Calculated properties

tetragonal Cl4 Cs2 I2 Pd1 (100) surface (space group I4/mmm), 12.1 Å film
functional: PBEsol
calculated smallest direct gap: 0.699 eV

trigonal Pb2 S2 Sn1 Te1 (10$\bar{1}$0) surface (space group P$\bar{3}$m1), 3.7 Å film
functional: HSE06
remark: doubtful: the cell's symmetry or starting geometry may have kept it from a lower structure
calculated smallest direct gap: 0.673 eV

tetragonal titanium orthosilicate (100) surface (space group P$\bar{4}$2$_1$m), 4.4 Å film
functional: r²SCAN
calculated smallest direct gap: 3.687 eV

orthorhombic Al2 As3 In3 P2 (100) surface (space group Imm2), 4.1 Å film
functional: HISS
calculated smallest direct gap: 2.751 eV